Computed values

compound & symmetry & functional & result \\
\hline
Ag₂V₂O₇ & C2/m & r²SCAN & electron DOS effective mass 3.1 mₑ; effective density of states at the conduction band edge at 300 K 1.4e+20 cm^-3; energy of the next same-spin conduction band above the lowest conduction band 2.16 eV; valence-band hole effective mass 3.6 mₑ; hole DOS effective mass 8.5 mₑ; Nv at 300 K 6.3e+20 cm^-3 \\
Ca₂PtO₄ & Pbca & r²SCAN shifted to the HSE06 gap & index of refraction along a at a wavelength of 589 nm 2.55; refractive index along the b axis at 589 nm 2.64; refractive index for 589 nm light polarised parallel to the c-axis 2.28 \\